According to DFT-LDA, Ti2N2S [Cmc21] has a calculated min. direct gap of 1.277 eV.
According to HSE06+D3(BJ), triclinic C8H9NOS [P-1, no. 2] (at a pressure of 1.5 GPa) has a calculated min. direct gap of 4.468 eV and a directionally averaged hole effective mass (harmonic mean) of 2.326 mₑ.
At the r2SCANh level, cubic Sc4C3 [I-43d, no. 220] (-2.4% (110) biaxial strain) shows a calculated min. direct gap of 0.924 eV.
According to DD-r2SCANH, cubic PO2 [Im-3, no. 204] has a calculated min. direct gap of 6.545 eV and a median photon energy hν for optical transitions of 11.90 eV.